2H-WSe2, Mo substitutional on W, 2H polytype, at the measured lattice, charge 0, atom: Se with 1 Mo at 2.52 Å and 2 W at 2.52 Å, 2.5 Å from the defect by PBEsol ΔSCF on r2SCAN geometries (remark: such values missed their lab check, which had only other elements) => Se 3d BE shift vs. pristine crystal -0.04 eV
diamond cubic Si (Fd-3m, #227), Sb–Se complex (Sb(Si)–Se(Si)), charge +1, atom: Se with 3 Si at 2.40 Å, part of the defect by r2SCAN ΔSCF (remark: such values missed their lab check, which had only other elements; one k-point can split like atoms by about 0.3 eV; less sure, as charge may have moved towards the hole) => Se 3d core-level shift with respect to Se_Si in the 0 charge state 0.06 eV, core-hole screening contribution to the Se 3d binding-energy shift with respect to substitutional Se_Si with charge 0 0.15 eV